Calculated properties

At the HSE06 on r2SCAN+rVV10 geometries level, polar o-HfO2 co-doped with cation-site Y (6.25%) and anion-site H (3.12%) (unstressed, one Hf30Y2O62H2 SQS, uniform polarization inversion, SA-type oxygen displacement across the cation planes, Pbcm structure on the path) (remark: not checked against measurements) shows a ferroelectric switching barrier of 188.5 meV per formula unit.
According to HSE06 (partly with r2SCAN force constants) + T-matrix and Boltzmann transport, a lanthanum dopant on a zinc site in GaInO4Zn (R3m, No. 160) (ordered structure, charge state +1, phonon-carrier scattering neglected, directionally averaged) (remark: the same calculation in r2SCAN missed its lab check on dopants that give free carriers; the defect's scattering is probably a little low; the real, disordered material conducts heat much less well) has a defect concentration n_d that lowers κ_L by 50% at 300 K of 1.8e+20 per cm³.